Calculated properties

We ran PBEsol on Ru2Co2Cu4Al7Cd in I4mm, tetragonal (close pair) and found that its density of states within about 0.4 eV of the Fermi level is 0.345 states/eV per atom.

We ran r2SCAN on PtPdNi4 in F-43m, cubic and found that its density of states within about 0.4 eV of the Fermi level is 1.353 states/eV per atom, its spin polarisation near the Fermi level is -74.42 % and its largest spin moment on one atom is 0.779 μB.

When Rh_Ir in CrFe4Ir in F-43m, cubic (1 in 4) is calculated with r2SCAN, the density of states within about 0.4 eV of the Fermi level is 0.806 states/eV per atom, the spin polarisation near the Fermi level is 39.86 %, the net spin moment of the cell is 60.7 μB and the largest spin moment on one atom is 3.145 μB.

We ran PBEsol on MnRh6In5 in Cmmm, orthorhombic and found that its density of states within about 0.4 eV of the Fermi level is 0.398 states/eV per atom, its spin polarisation near the Fermi level is 2.28 % and its largest spin moment on one atom is 3.803 μB.

When W3Mo3Pt2 in P4mm, tetragonal is calculated with TASK, the density of states within about 0.4 eV of the Fermi level is 0.722 states/eV per atom.

When Zn substituting for Ga in ScGaAl in P-6m2 (1 in 12) is calculated with r2SCAN+SOC, the density of states within about 0.4 eV of the Fermi level is 0.346 states/eV per atom.

We ran LDA on Ag_Ni (site 4 of 4) in MnFe2Ni9 in Cmmm, orthorhombic (5.56% Ag) and found that its density of states within about 0.4 eV of the Fermi level is 0.878 states/eV per atom, its spin polarisation near the Fermi level is -35.86 %, its net spin moment of the cell is 28.24 μB and its largest spin moment on one atom is 3.345 μB.

When RuPtNi2 in P4/mmm, tetragonal is calculated with r2SCAN, the density of states within about 0.4 eV of the Fermi level is 1.152 states/eV per atom.

We ran r2SCAN on LaZn2Al2 in I4/mmm, tetragonal and found that its density of states within about 0.4 eV of the Fermi level is 0.292 states/eV per atom.

We ran rev-vdW-DF2 on neutral N_i in CrAl7 in Fm-3m, cubic (32-atom cell) and found that its density of states within about 0.4 eV of the Fermi level is 0.489 states/eV per atom, its spin polarisation near the Fermi level is -2.45 % and its largest spin moment on one atom is 2.608 μB.

When neutral Ru_Cu in Ru2NiCu in P4/mmm, tetragonal (36-atom cell) is calculated with r2SCAN+SOC, the density of states within about 0.4 eV of the Fermi level is 1.193 states/eV per atom.

When Sc4SnGeN in Cmcm, orthorhombic is calculated with HSE03, the density of states within about 0.4 eV of the Fermi level is 0.604 states/eV per atom.

We ran HSE06 on neutral V_La in LaPtAlSi2 in I4mm, tetragonal (45-atom cell) and found that its density of states within about 0.4 eV of the Fermi level is 0.267 states/eV per atom.

When neutral Vac_V in Ti5VC3 in Cmmm, orthorhombic (36-atom cell) is calculated with vdW-DF2, the density of states within about 0.4 eV of the Fermi level is 0.812 states/eV per atom.

When Pd5AgSn3 in P6_3/mcm, hexagonal is calculated with r2SCAN+SOC, the density of states within about 0.4 eV of the Fermi level is 0.329 states/eV per atom.

We ran HSE06 on neutral V_Fe (4-fold site) in ZrFe6P4 in P-6m2, hexagonal (33-atom cell) and found that its density of states within about 0.4 eV of the Fermi level is 0.275 states/eV per atom.

When Ni3Cu5 in Cmmm, orthorhombic is calculated with PBEsol (remark: doubtful: the average over energy may be far from the value at the Fermi level itself, and can even change the other way), the density of states within about 0.4 eV of the Fermi level is 1.094 states/eV per atom.

When neutral V_Y in YNiSi in I4_1md, tetragonal (30-atom cell) is calculated with LDA, the density of states within about 0.4 eV of the Fermi level is 0.740 states/eV per atom.

We ran HSE06 on Mg3Cu2Zn2P4 in P-3m1, trigonal and found that its density of states within about 0.4 eV of the Fermi level is 0.021 states/eV per atom.

We ran PBEsol on Cu_Cr in Hf2Mo3Cr in R-3m, rhombohedral (1 in 4) and found that its density of states within about 0.4 eV of the Fermi level is 0.760 states/eV per atom.

When CdSn3Te4 in P4/mmm, tetragonal is calculated with BEEF-vdW (remark: doubtful), the density of states within about 0.4 eV of the Fermi level is 0.196 states/eV per atom.

We ran HSE06 on B substituting for C in Ti3AlC2 in P63/mmc (1 in 16) and found that its density of states within about 0.4 eV of the Fermi level is 0.237 states/eV per atom.

When Ti2NAs in P63/mmc is calculated with HSE12s, the density of states within about 0.4 eV of the Fermi level is 0.271 states/eV per atom.

We ran HSE06 on RuCo7Si8 in R3, rhombohedral and found that its density of states within about 0.4 eV of the Fermi level is 0.312 states/eV per atom.

We ran SG4 on Ga_Ge (4-fold site) in La2Ir4Ge3Si in C222, orthorhombic (1 in 9) and found that its density of states within about 0.4 eV of the Fermi level is 0.545 states/eV per atom.

We ran PBEsol on vanadium on the niobium site (site 1 of 3) in Nb3MoAl2C2 in P3m1, trigonal (1 in 12) and found that its density of states within about 0.4 eV of the Fermi level is 0.407 states/eV per atom.

We ran vdW-DF on Ge2BiGaTe5 in R3m and found that its density of states within about 0.4 eV of the Fermi level is 0.341 states/eV per atom.

We ran HSEsol on ZrMnZn2Cu2 in Imm2, orthorhombic and found that its density of states within about 0.4 eV of the Fermi level is 0.436 states/eV per atom, its spin polarisation near the Fermi level is -71.65 % and its largest spin moment on one atom is 4.229 μB.

We ran HSE06 on Hf_Ti in Ti2Te in I4/mmm, tetragonal (1 in 18) and found that its density of states within about 0.4 eV of the Fermi level is 0.544 states/eV per atom.

When HfTiSn in P-62m, hexagonal is calculated with LDA, the density of states within about 0.4 eV of the Fermi level is 0.743 states/eV per atom.

When a neutral Sn vacancy (site 2 of 2) in MgSn2HgTe4 in P2/m (32-atom cell) is calculated with BLYP, the density of states within about 0.4 eV of the Fermi level is 0.254 states/eV per atom.

When I_Te in Pd2Te3 in R-3c, rhombohedral (1 in 18) is calculated with HSE06, the density of states within about 0.4 eV of the Fermi level is 0.434 states/eV per atom.